Simulation summary

Compound  Space group  Case  Theory  Result  experiment
Mg5Se2Te3  R3m  -  PET-OMAD-S (machine-learned potential)  bulk modulus 38 GPa  -
MoW2S4Se2  -  two-dimensional structure, under an in-plane biaxial strain of +1%  HSE06@PBE  theoretical smallest direct gap 2.226 eV  -
Zn4S3O  Cm  +2.4% biaxial strain parallel to (010)  PBEsol  lattice constant a 13.78 Å; lattice constant b 3.594 Å; lattice constant c 6.442 Å; density 4.393 g/cm³; mean distance to the nearest neighbour 2.171 Å; shortest distance from O to its first shell of neighbours 2.040 Å  -
CuAu-I ordered GaInAs2  -  -  PBE0  theoretical band gap 0.00 eV  Ga0.5In0.5As (alloy): band gap 0.8 eV (polycrystal, 100 K, direct, n = 5e16 to 2.5e18 cm-3, photoconductivity)